* orthorhombic Sc3AlO (Pmmm): PBEsol formation energy -1.4 eV/atom
* monoclinic Zn2P2O7 (C2/c): r2SCAN formation energy -2.2 eV/atom; vs experimental value: formation enthalpy = -600 kcal/mol (single crystal, 298.15 K)
* FeB-type LaSi (Pnma): HSE06 (remark: doubtful: it includes the strain energy of another functional's geometry) formation energy -0.8 eV/atom; vs experimental value: formation enthalpy = -130 kJ/mol (298 K)
* tetragonal Sr2IrGaN (P4/mmm): PBEsol formation energy -0.5 eV/atom
* tetragonal ordered In0.2Ga0.8Sb (I-4m2): PBEsol formation energy -0.1 eV/atom
* monoclinic GaAlB2AsP3 (Pm): PET-OMat-S (machine-learned potential) formation energy -0.2 eV/atom
* monoclinic LuScTa2O8 (C2): PBEsol formation energy -3.2 eV/atom
* monoclinic Cd3SSeTe (Cm): r²SCAN+D4 (remark: doubtful: it includes the strain energy of another functional's geometry) formation energy -0.7 eV/atom
* MgIn2Se4 (I-4): LDA (remark: doubtful: it includes the strain energy of another functional's geometry) formation energy -0.7 eV/atom
* trigonal IrPt5Ni3 (P31m): AM05 formation energy 0.0 eV/atom
* Ca3Ga2P4 (C2/c): r²SCAN+SOC formation energy -1.0 eV/atom
* trigonal Zr3SSe3Te2 (P3m1): r²SCAN+D3(BJ) formation energy -1.4 eV/atom